First-principles data

low-density amorphous InGaZnO$_4$ (5.53 g/cm³), Zn atom (bonded to 4 O at 1.93 to 2.01 Å), melt-quench model no. 1, without defects | HSE06 on r2SCAN geometries (remark: such values missed their lab check; a learned potential made the glass) | zinc-67 quadrupolar coupling C_Q 27.7 MHz